DFT results

When BAlN$_2$ (space group P$\bar{4}$m2) ((001) biaxial strain, ε$_∥$ = -1.5%, ε$_⊥$ = 0) is calculated with GGA-PBEsol, the energy relative to the unstrained cell is 7.903 meV/atom and the mean in-plane stress, positive in tension is -9.706 GPa.
We ran GGA-PBEsol on HgZnSe$_2$ (space group R3m) ((0001) in-plane biaxial strain of +1%) and found that its energy relative to the unstrained cell is 1.193 meV/atom and its mean in-plane stress, positive in tension is 0.906 GPa.
We ran GGA-PBEsol on half-Heusler TiNiSi (uniaxially strained by -0.8% along [111]) and found that its energy relative to the unstrained cell is 0.921 meV/atom and its uniaxial stress, positive in tension is -2.196 GPa.
When Cs$_2$Pt$_3$S$_2$Se$_2$ (space group Fmm2) ((001) in-plane biaxial strain of -2%) is calculated with PET-OMAD-S+D3(BJ) (machine-learned potential), the energy relative to the unstrained cell is 4.851 meV/atom and the mean in-plane stress, positive in tension is -1.560 GPa.